Calculated properties

BaRh2Sb in R-3m, (11-20) surface, 9.0 Å film; r2SCAN+rVV10+SOC; E_surf: 1.19 J/m²
MoIr3 in P63/mmc, Co substituting for Mo, 25% Co; DFT-PBEsol; electronic DOS in a window of about ±0.4 eV centered on the Fermi energy: 0.773 states/eV per atom; spin polarization near the Fermi level: -2.87 %; total spin magnetic moment of the cell: 3.411 Bohr magnetons; maximum local spin moment: 1.969 Bohr magnetons
hexagonal Y3Ge5 in #190, substitutional Lu impurity at the Y site, 1-in-12 replacement; optB88-vdW (remark: doubtful: it includes the strain energy of another functional's geometry); substitution energy E_sub: 0.46 eV
RhPdNiAl in F-43m, (110) surface, 6.3 Å film; TM (remark: doubtful: it includes the strain energy of another functional's geometry); E_surf: 2.20 J/m²
Ir4Co in I4/m, (110) surface, 4.2 Å film; DFT-PBEsol; magnetic moment per atom: 0.26 Bohr magnetons per atom
Sc4Ru3Co (100) surface in #139, 11.1 Å thick film; DFT-r2SCAN; work function: 4.02 eV
SrIrCuO5 (110) surface in #15, 10.1 Å thick film; DFT-r2SCAN; average nearest-neighbor distance: 1.925 angstrom; geometric slab thickness excluding atomic radii: 8.719 angstrom; smallest interatomic separation: 1.793 angstrom
K3ScCl6 in R-3, Ti substituting for Sc, 1 in 4; r2SCAN+rVV10; substitution energy E_sub: 2.24 eV
CuTeSeCl in #14, 2D sheet, N = 2 layers; r2SCAN+D4; CBM effective mass: 1.82 m_0
Mg2CoRhSi in Pmc21; MACE-MPA-0 (machine-learned potential); mean atomic volume: 15.1 Å3/atom
MgY2S3 in #139; MACE-MPA-0 (machine-learned potential); Voigt–Reuss–Hill shear modulus: 44.81 GPa; isotropic Young's modulus in the Voigt–Reuss–Hill (VRH) scheme: 114.5 GPa; elastic modulus C11: 142.6 GPa; elastic modulus C12: 75.31 GPa; elastic modulus C13: 41.64 GPa; elastic modulus C33: 170.8 GPa
Ti3SnC in #63; DFT-PBEsol; electronic DOS in a window of about ±0.4 eV centered on the Fermi energy: 0.670 states/eV per atom
ZrCuSn in #187; DFT (LDA); electronic DOS in a window of about ±0.2 eV centered on the Fermi energy: 0.463 states/eV per atom
MgHg4SeTe4 (010) surface in #44, 9.1 Å thick film; DFT (LDA) (remark: doubtful: the cells may differ in a second way, such as a distortion that only some of them made, so their differences needn't come from the stated change); ionization energy: 5.36 eV
Sr2PdIn2 (001) surface in #12, 11.0 Å thick film; HSEsol (remark: doubtful); electronic DOS in a window of about ±0.2 eV centered on the Fermi energy: 0.566 states/eV per atom
1T-PtTe2, substitutional Ru impurity at the Pt site, 1-in-9 replacement; DFT-PBEsol; substitution energy E_sub: 0.50 eV
SnMoSe3Te in #6, 2D sheet, layer count 1; rev-vdW-DF2 (remark: doubtful); work function: 5.49 eV
CaZrP2O8 in #12; MACE-MPA-0 (machine-learned potential); formation energy: -2.96 eV/atom
SnSiTe3 in P-1, As substituting for Te (site 2 of 3), 1 in 18; DFT-HSE06 (remark: doubtful: it includes the strain energy of another functional's geometry); substitution energy E_sub: 1.13 eV
Pb8Sn2S5Te5 in #1; DFT-PBEsol; lattice parameter along the a axis: 4.340 angstrom; cell parameter along the b axis: 8.633 angstrom; unit-cell edge length c: 16.25 angstrom
Hf4GeSi in #97, neutral Hf vacancy, calculated in a cell of 24 atoms; DFT-r2SCAN; mean radial displacement of the defect's first coordination shell (positive outward): -0.002 angstrom; maximum change in position of a host atom: 0.147 angstrom
WIr5Al4 in #123; PET-OMat-S (machine-learned potential); Voigt–Reuss–Hill shear modulus: 134.4 GPa; isotropic Young's modulus in the Voigt–Reuss–Hill (VRH) scheme: 341.5 GPa; elastic modulus C11: 462.8 GPa; elastic modulus C12: 114.9 GPa; elastic modulus C13: 185.8 GPa; elastic modulus C33: 338.0 GPa
PNF2 in Cmc21, Ge substituting for P, 1 in 8; SOGGA; total spin magnetic moment of the cell: 1 Bohr magnetons; maximum local spin moment: 0.428 Bohr magnetons
RbAuC2 (110) surface in #123, 6.3 Å thick film; DFT-r2SCAN; E_vac − E_CBM: 2.29 eV